Calculated properties

We ran optB88-vdW//rev-vdW-DF2 on the reaction Cu(hfac)(cod)(g) + SiH4(g) → Cu(s) + SiH3OC(CF3)(CHC(CF3)(O))(g) + cod(g) + 1/2 H2(g) (cod: 1,5-cyclooctadiene, hfac: hexafluoroacetylacetonate) (remark: this method missed its lab check, putting depositions too far uphill) and found that its electronic energy of reaction is -0.22 eV, its ΔrG at 200 °C, pi = 1 bar for every gas is -0.70 eV, its ΔrG at 300 °C, pi = 1 bar for every gas is -0.81 eV and its ΔrG at 400 °C, pi = 1 bar for every gas is -0.91 eV.